First-principles data

DFT-r2SCAN run on Co₃Ge₂ (11-20) (space group P-6m2, #187), 7.9 Å thin film finished: theoretical band gap = 0.00 eV